First-principles data

ordered Hf0.5Zr0.5O2 in Pmmn, +2% equibiaxial strain in (001)
functional: DFT-PBEsol
remark: doubtful
harmonic average of the effective mass of holes over crystal directions: 1.378 m_e

Pb3PtSe3Te in P4/mmm
functional: DFT-PBEsol
ΔE_f: -0.19 eV atom⁻¹